* theta-alumina in C2/m, Ni interstitial (Ni_i), in the lowest-lying minimum on its diffusion path: r²SCAN (remark: not checked against measurements) lowest principal value of the elastic dipole (positive if it expands the crystal) (charge 0) 9.5 eV, middle principal value of the elastic dipole (positive if it expands the crystal) (charge 0) 17.0 eV, highest principal value of the elastic dipole (positive if it expands the crystal) (charge 0) 19.4 eV
* monoclinic HfO2 in P21/c, S on O's site next to Sc on Hf's site, in its lowest form at each charge: HSE06 (remark: not checked against measurements) lowest principal value of the elastic dipole (positive if it expands the crystal) (charge +1, Fermi level at the valence band top) 2.9 eV, middle principal value of the elastic dipole (positive if it expands the crystal) (charge +1, Fermi level at the valence band top) 10.5 eV, highest principal value of the elastic dipole (positive if it expands the crystal) (charge +1, Fermi level at the valence band top) 14.7 eV
* bixbyite indium oxide in Ia-3, Ga–C complex (Ga_In–C_O), ground-state configuration in each charge state: HSE06 (remark: not checked against measurements) lowest principal value of the elastic dipole (positive if it expands the crystal) (charge +2, Fermi level at the valence band top) 5.4 eV, middle principal value of the elastic dipole (positive if it expands the crystal) (charge +2, Fermi level at the valence band top) 11.9 eV, highest principal value of the elastic dipole (positive if it expands the crystal) (charge +2, Fermi level at the valence band top) 21.9 eV
* diamond cubic Si in Fd-3m, Te on Si's site next to interstitial N, in its lowest form at each charge: r²SCAN lowest principal value of the elastic dipole (positive if it expands the crystal) (charge +1, Fermi level at the valence band top) 8.6 eV, middle principal value of the elastic dipole (positive if it expands the crystal) (charge +1, Fermi level at the valence band top) 8.8 eV, highest principal value of the elastic dipole (positive if it expands the crystal) (charge +1, Fermi level at the valence band top) 22.9 eV